formula & case & theory & remark & minimum segregation energy over all sites, relative to a substitutional site in bulk CoSi$_2$ (negative if bound) [eV] \\
\hline
Mn-for-Co substitution at the Σ5 (310)[001] STGB of fluorite CoSi$_2$ & 1 solute atom per 0.89 nm² & GGA-PBEsol & not checked against measurements & -1.03 \\